Calculated properties

Calculations on the polar Pca2₁ phase of Hf$_{0.5}$Zr$_{0.5}$O$_{2}$ with 3.12 cat.% Ba and compensating vacancies on 1.56% of O sites (clamped to the polar phase's (001) plane at +3% biaxial strain, in its own lowest orientation, one quasi-random Zr16Hf15BaO63 cell) with r2SCAN+rVV10 yield an effective coordination number of O of 3.2 and a mean bond length of O of 2.142 Å.

With binary-encounter-Bethe (BEB) theory on G0W0 levels//ωB97X-D3(BJ), we obtain for gaseous Ru(CO)4(SMe2) (name: tetracarbonyl(dimethyl sulfide)ruthenium) (remark: not checked against measurements) a total electron-impact ionization cross section at 50 eV of 26.1 Å², a total electron-impact ionization cross section at 70 eV of 28.1 Å², a total electron-impact ionization cross section at 100 eV of 27.9 Å², a total electron-impact ionization cross section at 200 eV of 22.9 Å², a total electron-impact ionization cross section at 500 eV of 13.8 Å² and a total electron-impact ionization cross section at 1000 eV of 8.47 Å².

With r²SCAN, we obtain for Hf on Zr's site next to interstitial O in monoclinic ZrO2 (P21/c) (charge +2) (remark: such values missed their lab check) an initial-state O 1s binding-energy shift from the perfect crystal (one atom 3.1 Å from the defect's centre, the lower in value of 2 sorts there) of 0.26 eV, an initial-state O 1s binding-energy shift from the perfect crystal (one atom 3.1 Å from the defect's centre, the higher in value of 2 sorts there) of 0.39 eV, an initial-state O 1s binding-energy shift from the perfect crystal (one atom 3.3 Å from the defect's centre) of 0.52 eV, an initial-state O 1s binding-energy shift from the perfect crystal (one atom 3.4 Å from the defect's centre) of 0.39 eV, an initial-state O 1s binding-energy shift from the perfect crystal (one atom 3.5 Å from the defect's centre) of 0.35 eV and an initial-state O 1s binding-energy shift from the perfect crystal (one atom 4.0 Å from the defect's centre) of 0.60 eV.

Calculations on sodium replacing aluminum (Na$_\text{Al}$) in AlN (charge +1, spin 3/2, about C3v symmetry, nucleus: N with 4 Al at 1.87 to 1.90 Å, 2.85 Å from the atom with the most spin, mean of 6 alike) with HSE06 yield a principal ¹⁴N hyperfine value (smallest in size) of 0.13 MHz, a principal ¹⁴N hyperfine value (middle in size) of 0.14 MHz, a principal ¹⁴N hyperfine value (largest in size) of 2.79 MHz and a core-polarization part of the isotropic ¹⁴N hyperfine coupling of -0.82 MHz.

With CCSD(T)//ωB97X-D3(BJ), we obtain for the gas-phase dissociative electron attachment e⁻ + AlMe2(CH2tBu) → AlMe2⁻ + CH2tBu (remark: not checked against measurements) a thermochemical threshold energy at 0 K of 2.43 eV.

With spin-polarized r2SCAN+rVV10 on geometries relaxed without spin, we obtain for a shorted capacitor of tetragonal (P4mm) PbZr0.5Ti0.5O3 (001) between TiN(001) electrodes (17 cation planes thick, ending in PbO, ordered alloy, rock-salt TiN strained to fit the film, abrupt single-domain model) (remark: the same calculation in HSE06 missed its lab check; the electrode is strained by up to 5.5%; sensitive to spin; a band edge is near the Fermi level in r2SCAN+rVV10, so carriers may spill into the film; electrons in the film probably pin an interface's barrier) an electron barrier (interface that the polarization points away from) of 0.03 eV, an electron barrier (interface that the polarization points toward) of 0.48 eV, a hole barrier (interface that the polarization points away from) of 2.76 eV and a hole barrier (interface that the polarization points toward) of 2.32 eV.

Calculations on the aqueous [Mo(H$_{3}$SiO$_{4}$)(H$_{2}$O)$_{5}$]²⁺ ion (octahedral, quartet, ligand bound by 1 O, protonated at O ×3; ligand, in any protonation state: silicate) with ωB97M-V/SMD//B3LYP-D4 with no outer waters yield a HOMO energy of -8.899 eV, a LUMO energy (may be a diffuse state) of 0.298 eV, a continuum solvation energy of -923.4 kJ/mol and a dipole moment (about the center of mass) of 15.09 D.

Calculations on an O atom (of a hydroxyl; neighbours Zn at 2.06 Å (which has 4 O), Ga at 2.07 Å (6 O), In at 2.50 Å (4 O); H at 0.971 Å; 0.97 Å from the defect) at interstitial H (charge -1; as a hydroxyl; nearest metals Ga at 2.4 Å, Zn at 2.5 Å, In at 2.6 Å, Zn at 2.8 Å and Zn at 2.8 Å) in amorphous 1:3:2 indium-gallium-zinc oxide with LAK on r2SCAN geometries (remark: such values missed their lab check; a learned potential made the glass; metals trap two of the electrons, and in HSE06 such forms are almost never as stable as charge +1) yield a quadrupole coupling C_Q of ¹⁷O of -6.57 MHz and a field-gradient asymmetry η of 0.51.